Calculated properties

With r²SCAN+SOC, we obtain for the (110) surface of Y2ZnAl [P4/mmm] (5.0 Å film) (remark: doubtful) a density of states N(E) averaged over approximately EF ± 0.2 eV of 1.074 states/eV per atom.
With r2SCAN, we obtain for the (001) surface plane of HfAs [No. 63] (10.9 Å film) a density of states N(E) averaged over approximately EF ± 0.2 eV of 0.445 states/eV per atom.
With SOGGA, we obtain for the (11-20) surface of RuPt2Au [R-3m] (6.9 Å film) a density of states N(E) averaged over approximately EF ± 0.2 eV of 1.455 states/eV per atom.
Calculations on the (010) surface plane of Pt5PdGe2Si [No. 38] (5.7 Å film) with HSE06 yield a density of states N(E) averaged over approximately EF ± 0.2 eV of 0.365 states/eV per atom.
With HSE06, we obtain for the (11-20) surface of HgSnBi2 [R-3m] (8.8 Å film) a density of states N(E) averaged over approximately EF ± 0.2 eV of 0.512 states/eV per atom.
With SG4, we obtain for the (001) surface plane of Nb3WMo2 [No. 74] (20.3 Å film) a density of states N(E) averaged over approximately EF ± 0.2 eV of 0.756 states/eV per atom.
Calculations on Ti4InBiN2 [P-6m2] with HSE06 yield a density of states N(E) averaged over approximately EF ± 0.2 eV of 0.457 states/eV per atom.
Calculations on the (110) surface plane of RhNiCuZn [No. 216] (8.2 Å film) with r2SCAN yield a density of states N(E) averaged over approximately EF ± 0.2 eV of 0.838 states/eV per atom, a degree of spin polarisation around EF of -58.23 % and a largest local magnetic moment (spin contribution) of 0.733 μB.
With PBEsol, we obtain for ordered Mg0.25Zn0.75Rh [No. 166] a density of states N(E) averaged over approximately EF ± 0.2 eV of 0.739 states/eV per atom, a modulus of rigidity (Hill average) of 76.17 GPa, a Hill Young's modulus EH of 200.1 GPa, an elastic constant C11 of 301.2 GPa, an elastic constant C12 of 128.5 GPa and an elastic constant C13 of 105.1 GPa.
With PBEsol, we obtain for the (001) surface plane of PtBiSe [No. 198] (9.7 Å film) a density of states N(E) averaged over approximately EF ± 0.2 eV of 0.401 states/eV per atom.
Calculations on an isolated sheet of Bi3Se4 [No. 166] (1 layer) with LDA yield a density of states N(E) averaged over approximately EF ± 0.2 eV of 0.339 states/eV per atom.
Calculations on Ca2Pd6Ga [No. 12] with PBEsol yield a density of states N(E) averaged over approximately EF ± 0.2 eV of 0.383 states/eV per atom, a modulus of rigidity (Hill average) of 37.05 GPa, a Hill Young's modulus EH of 100.4 GPa, a νH of 0.354, a longitudinal sound velocity vl (polycrystalline) of 4.461 km/s and a transverse elastic wave velocity in the polycrystal of 2.119 km/s.
Calculations on the (110) surface of RhNi3Al4 [P4/mmm] (10.2 Å film) with PBEsol yield a density of states N(E) averaged over approximately EF ± 0.2 eV of 0.510 states/eV per atom.
Calculations on Np2Ni2In [No. 127] with vdW-DF2 (remark: not the ground state) yield a density of states N(E) averaged over approximately EF ± 0.2 eV of 1.833 states/eV per atom, a degree of spin polarisation around EF of 61.54 % and a largest local magnetic moment (spin contribution) of 3.459 μB.
Calculations on a (11-20) slab of InAu2SbBi2 (about 9 Å thick (on the ordered crystal's own axes), with Al for the outermost In) with r2SCAN yield a density of states N(E) averaged over approximately EF ± 0.2 eV of 0.382 states/eV per atom.
With PBEsol, we obtain for the (11-20) surface plane of ordered Ta1.5Nb0.5CN [No. 187] (4.5 Å film) a density of states N(E) averaged over approximately EF ± 0.2 eV of 0.763 states/eV per atom.